Calculated properties

[DFT-PBEsol] Cd2PbS3 (space group P-3m1): effective mass of electrons = 0.22 m_e
[MACE-MPA-0 (machine-learned potential)] BaNa2SiS3Se (space group P1): formation energy per atom = -1.27 eV atom⁻¹